WSBr (F-43m, #216) by HSE06@PBE => computed energy gap 1.78 eV
Ge2BiSbTe5 (Cm, #8), (010)-oriented surface, film 9.1 angstroms in thickness by LDA => computed lowest direct bandgap 0.162 eV